KTeS3 [P-1] was studied in HSE06 hybrid DFT, where its calculated energy band gap equals 2.11 eV.
Within r2SCAN meta-GGA, Al2 Co1 Pt1 [P4/mmm, #123] is found to have a PDOS(EF) of cobalt 3d orbitals per eV per atom of Co of 0.27, a PDOS(EF) of platinum 5d orbitals per eV per atom of Pt of 0.29 and a PDOS(EF) of aluminum 3p orbitals per eV per atom of Al of 0.16.
Cu4 Si2 Sn2 Y3 [Immm, #71] was studied in r2SCAN meta-GGA, where its elastic tensor component C11 equals 197 GPa, its elastic tensor component C12 equals 61.5 GPa, its elastic tensor component C13 equals 58.6 GPa, its elastic tensor component C22 equals 177 GPa, its elastic tensor component C23 equals 52.4 GPa and its elastic tensor component C33 equals 192 GPa.
La1 P1 S1 Sr1 [R3m, #160] was studied in r²SCAN+rVV10, where its nearest-neighbour La–P distance equals 2.92 angstrom, its nearest-neighbour La–S distance equals 3.04 angstrom and its nearest-neighbour Sr–S distance equals 3.07 angstrom.
Ag1 Au1 In1 [P4/nmm, #129] was studied in r2SCAN meta-GGA, where its resistivity × MFP, worst axis equals 13.4 ×10⁻¹⁶ Ω m².
Ba2CuHgO4 [P4/mmm] was studied in HSE06 hybrid DFT, where its calculated Eg (direct) equals 2.51 eV and its calculated fundamental gap including spin–orbit effects equals 1.61 eV.
Within r2SCAN meta-GGA, Cu3 Rh1 [Pm-3m, #221] is found to have a mean Bader atomic volume of rhodium of 15.5 Å³ and a mean Bader atomic volume of copper of 11.0 Å³.
Within r²SCAN+U, AgNiPtO4 [Imma] is found to have an occupation n_4d per Ag atom of 9.7, a centroid of the occupied Ag 4d PDOS (EF = 0) of -2.29 eV, an occupation n_3d per Ni atom of 8.1, a centroid of the occupied Ni 3d PDOS (EF = 0) of -3.42 eV, an occupation n_5d per Pt atom of 7.6 and a centroid of the occupied Pt 5d PDOS (EF = 0) of -3.99 eV.
Cs2LiPS4 [Fddd] was studied in r²SCAN+rVV10, where its nearest-neighbour P–S distance equals 2.05 angstrom, its nearest-neighbour Li–S distance equals 2.38 angstrom and its nearest-neighbour Cs–S distance equals 3.47 angstrom.
Within r2SCAN meta-GGA, Ca1 Ga3 Ir2 [Cmcm, #63] is found to have an incompressibility of 106 GPa.
Within r2SCAN meta-GGA, Nb4 Sn2 Ta5 [P-1, #2] is found to have a resistivity × MFP, worst axis of 25.0 ×10⁻¹⁶ Ω m².
Within r²SCAN shifted to the HSE06 gap, Ba1 Cl2 H2 Sr1 [P4mm, #99] is found to have a photon energy at which the direct absorption coefficient reaches 1 μm⁻¹ of 5.03 eV, a calculated energy difference ΔE (absorption onset minus band gap) of 0.16 eV, a photon energy at which the direct absorption coefficient reaches 10 μm⁻¹ of 5.94 eV, a direct-transition absorption coefficient α(589 nm) of 0.00 per μm and a η_max of an ideal 0.5 μm thick solar cell (direct transitions only) of 0.0 %.
Ir1 La2 Ni1 Zn4 [Amm2, #38] was studied in r2SCAN meta-GGA, where its PDOS(EF) of lanthanum 5d orbitals per eV per atom of La equals 0.67, its PDOS(EF) of lanthanum 4f orbitals per eV per atom of La equals 0.10, its PDOS(EF) of nickel 3d orbitals per eV per atom of Ni equals 0.33, its PDOS(EF) of iridium 5d orbitals per eV per atom of Ir equals 0.34 and its PDOS(EF) of zinc 3d orbitals per eV per atom of Zn equals 0.009.
Hf2FeSi2 [C2/m] was studied in r2SCAN meta-GGA, where its cell volume per atom equals 15.7 Å³ per atom.
B1 Cs2 H4 [P2_1/m, #11] was studied in r²SCAN+rVV10, where its cell volume per atom equals 29.3 Å³ per atom.
Within r2SCAN meta-GGA, N3 Na4 Re1 [Cc, #9] is found to have an occupation n_5d per Re atom of 4.7, an occupied Re 5d band centre relative to the VBM of -2.89 eV, an occupation n_2p per N atom of 4.3 and an occupied N 2p band centre relative to the VBM of -2.01 eV.